Simulation summary

Al5Co4NbTi2 in Pm, monoclinic, -2.25% (100) biaxial strain by DFT (r2SCAN) => density of states within about 0.4 eV of the Fermi level 0.698 states/eV per atom